First-principles data

According to DFT (PBEsol), Cd2 S1 Se1 (No. 160) (remark: without LO-TO splitting) has a highest Γ-point phonon frequency of 264 cm-1.
According to r2SCAN meta-GGA, B4 N1 P3 (No. 160) (remark: without LO-TO splitting) has a highest Γ-point phonon frequency of 981 cm-1.